Within r2SCAN+rVV10, corrected for spin-orbit coupling, Sr3Ga3TaSi2O14 in P321 is found to have a ΔH_f of -2.97 eV atom⁻¹.
Within MS2, CuCd(SeO3)2 in P21/c is found to have a ΔH_f of -0.90 eV atom⁻¹.
Cr2SiO4 (chromium(II) orthosilicate) in Fddd was studied in HSE, where its calculated bandgap equals 3.94 eV.
CrP4 in C2/c was studied in OFR2, where its ΔH_f equals -0.31 eV atom⁻¹.